Computed values

compound & case & theory & remark & log10 of the equilibrium fractional coverage by the intact molecule, ignoring reactions (250 °C) \\
\hline
methylated a-SiO$_{2}$ representing SiOCH, with surface densities of 2.8 nm⁻² for Si-CH$_{3}$ and 1.4 nm⁻² for OH & tris(dimethylamino)silane adsorbed, lateral cell area 1.45 nm², under 10 Pa of gas & transition-state theory on HSE06-D3(BJ)//r2SCAN+rVV10 & not checked against measurements; one patch of a glass that a learned potential made; the slab may have a lower form & -6.4 \\